According to MS2, neutral As on the Ga site in zinc-blende gallium monoarsenide (space group F-43m) (54-atom supercell) (remark: doubtful) has a net spin magnetic moment per cell of 0.250 μB and a maximum local spin moment of 0.021 μB.
At the r2SCAN level, a neutral As-on-In antisite (next to 1 As and 3 Sb) in In3Ga2As3Sb2 (space group Cm) (30-atom cell) (remark: doubtful) shows a net spin magnetic moment per cell of 0.223 μB and a maximum local spin moment of 0.049 μB.
At the PBE level, a neutral Zn vacancy (site 2 of 2) in MgZn2S3 (space group P3m1) (under +1% of biaxial strain in the (0001) plane ({111} on the underlying cubic axes), 24-atom cell) (remark: doubtful: the moment doesn't fit the electron count, so bands are partly filled on this k-mesh) shows a net spin magnetic moment per cell of 1.61 μB and a maximum local spin moment of 0.216 μB.
According to PBEsol, P on the O site (next to 3 Cd and 1 Zn) in CdZn2O3 (space group P6_3mc) (1 out of 18) has a net spin magnetic moment per cell of 1 μB and a maximum local spin moment of 0.277 μB.
At the LDA+U level, Ga on the Zn site (4-fold site) in dizinc titanate (space group P4_122) (1 out of 8) (remark: doubtful) shows a net spin magnetic moment per cell of 1 μB and a maximum local spin moment of 0.436 μB.
At the PBE level, N substituting for O (site 6 of 6) in InGa3O6 (space group Cm) (1 in 18) shows a net spin magnetic moment per cell of 1 μB and a maximum local spin moment of 0.625 μB.
According to AM05, P substituting for Ge (site 3 of 5) in Si3Ge5 (space group P3m1) (20% P) (remark: doubtful) has a net spin magnetic moment per cell of 0.206 μB and a maximum local spin moment of 0.089 μB.
At the LDA level, Zn on the Mg site in MgMnO3 ilmenite (1 out of 8) shows a net spin magnetic moment per cell of 0.001 μB and a maximum local spin moment of 2.573 μB.
At the LDA level, Al substituting for Ge (site 2 of 2) in ScGe2SbTe5 (space group P3m1) (1 in 8) (remark: doubtful: the moment doesn't fit the electron count, so bands are partly filled on this k-mesh) shows a net spin magnetic moment per cell of 0.543 μB and a maximum local spin moment of 0.135 μB.
According to PBEsol, C on the N site (site 4 of 8) in GeHf5N8 (space group Pm) (dopant: C, 12.5%) has a net spin magnetic moment per cell of 1 μB and a maximum local spin moment of 0.359 μB.
At the PBEsol level, Cd substituting for Fe in Bi2AlFeO6 (space group R3) (1 in 4) (remark: not the ground state) shows a net spin magnetic moment per cell of 14 μB and a maximum local spin moment of 3.687 μB.
At the HSE06 level, As on the Ge site (next to 1 Ge and 3 Si) in Ge3Si (space group P6_3mc) (doped at 1 in 24, biaxially strained by -1.6% in the (0001) plane) (remark: doubtful) shows a net spin magnetic moment per cell of 0.499 μB and a maximum local spin moment of 0.014 μB.
According to PBEsol, Li substituting for Cd in Cd2Ta2O7 (space group Fd-3m) (1 in 8) has a net spin magnetic moment per cell of 0.998 μB and a maximum local spin moment of 0.483 μB.
At the PBE level, Se on the I site in Ca2PI (space group R-3m) (dopant: Se, 25%) (remark: doubtful) shows a net spin magnetic moment per cell of 0.436 μB and a maximum local spin moment of 0.101 μB.
According to PBEsol, the neutral Cd vacancy (next to 4 S) in Cd2SSe (space group P3m1) (32-atom supercell) (remark: doubtful: the moment doesn't fit the electron count, so bands are partly filled on this k-mesh) has a net spin magnetic moment per cell of 0.610 μB and a maximum local spin moment of 0.071 μB.
At the HSE06 level, neutral Ru on the Sb site in half-Heusler TaRuSb (24-atom supercell) shows a net spin magnetic moment per cell of 1 μB and a maximum local spin moment of 0.785 μB.
According to PBEsol, a neutral native N interstitial in B1 gallium mononitride (32-atom supercell) (remark: doubtful: the moment doesn't fit the electron count, so bands are partly filled on this k-mesh) has a net spin magnetic moment per cell of 0.555 μB and a maximum local spin moment of 0.053 μB.
At the PBE+D3(BJ) level, P substituting for Se (site 1 of 2) in InGa3Se2S2 (space group P3m1) (1 in 8) (remark: doubtful: the moment doesn't fit the electron count, so bands are partly filled on this k-mesh) shows a net spin magnetic moment per cell of 0.556 μB and a maximum local spin moment of 0.057 μB.
According to WC, Zn on the Al site (site 2 of 2) in ScInAl2O6 (space group R3) (1 out of 8) has a net spin magnetic moment per cell of 1 μB and a maximum local spin moment of 0.101 μB.
According to PBE+D3(BJ), Bi on the Pb site in Ca3PbF8 (space group P4/mmm) (1 out of 4) (remark: doubtful) has a net spin magnetic moment per cell of 1 μB and a maximum local spin moment of 0.393 μB.
At the PBEsol level, Fe substituting for Al (next to 3 As and 1 P) in Al3As2P (space group P3m1) (1 in 12) (remark: doubtful: the moment doesn't fit the electron count, so bands are partly filled on this k-mesh) shows a net spin magnetic moment per cell of 3.494 μB and a maximum local spin moment of 2.701 μB.
At the PBE level, Pb on the Li site in layered lithium cobalt dioxide (6.25% Pb-doped, under +2% (0001) epitaxial strain) (remark: doubtful: the moment doesn't fit the electron count, so bands are partly filled on this k-mesh) shows a net spin magnetic moment per cell of 0.642 μB and a maximum local spin moment of 0.074 μB.
At the PBE level, In on the Mg site in α-magnesium dihydride (1 out of 16) (remark: doubtful) shows a net spin magnetic moment per cell of 0.077 μB and a maximum local spin moment of 0.015 μB.
According to PBEsol, B on the Ge site (site 1 of 2) in SiGe3O8 (space group Immm) (dopant: B, 16.7%) (remark: doubtful: the moment doesn't fit the electron count, so bands are partly filled on this k-mesh) has a net spin magnetic moment per cell of 0.782 μB and a maximum local spin moment of 0.197 μB.
At the PW91 level, Cl on the S site (site 2 of 3) in orthorhombic copper cadmium germanium sulfide (1 out of 16) shows a net spin magnetic moment per cell of 0.936 μB and a maximum local spin moment of 0.248 μB.
According to PBE, Ge substituting for In (site 3 of 3) in In3AlO6 (space group R3) (16.7% Ge) (remark: doubtful) has a net spin magnetic moment per cell of 0.093 μB and a maximum local spin moment of 0.026 μB.
According to PBEsol, Co on the Ni site in PdNi (space group P-6m2) (1 out of 18) (remark: doubtful) has a net spin magnetic moment per cell of 18.35 μB.
At the PBE level, the neutral Li interstitial in M'-type yttrium orthotantalate (24-atom supercell) shows a net spin magnetic moment per cell of 0.995 μB and a maximum local spin moment of 0.305 μB.
At the r2SCAN level, Fe on the Ga site (site 1 of 2) in Ga2AlAs3 (space group P3m1) (1 out of 8) shows a net spin magnetic moment per cell of 5 μB and a maximum local spin moment of 3.622 μB.
At the PBE+D3(BJ) level, Sb on the Se site in Mo2S3Se (space group P3m1) (1 out of 4) (remark: doubtful: the moment doesn't fit the electron count, so bands are partly filled on this k-mesh) shows a net spin magnetic moment per cell of 0.573 μB and a maximum local spin moment of 0.069 μB.
According to LDA, a neutral Ca vacancy in CaSi2 (space group P4332) (24-atom cell) (remark: doubtful) has a net spin magnetic moment per cell of 0.000 μB.
According to PBEsol, Ba on the Rb site in RbLuF4 (space group R-3m) (1 out of 4) (remark: doubtful) has a net spin magnetic moment per cell of 0.110 μB and a maximum local spin moment of 0.007 μB.